SrNiUS4 (P21/m) / r2SCAN / strontium 4d density of states at the Fermi energy per eV per strontium atom: 0.062 / nickel 3d density of states at the Fermi energy per eV per nickel atom: 1.28 / uranium 6d density of states at the Fermi energy per eV per uranium atom: 0.10 / uranium 5f density of states at the Fermi energy per eV per uranium atom: 1.43 / sulfur 3p density of states at the Fermi energy per eV per sulfur atom: 0.22